gas-phase dissociative ionization e⁻ + YHEt2 → YEt2 + H⁺ + 2 e⁻
functional: CCSD(T)//ωB97X-D3(BJ)
remark: not checked against measurements
thermochemical threshold at 0 K: 16.74 eV